First-principles data

Compound	Symmetry	System	Method	Remark	Hole effective mass mh* harmonically averaged over directions [m0]
AlB3N4	Pmm2	at 1.5 GPa	vdW-DF-C09	doubtful	1.171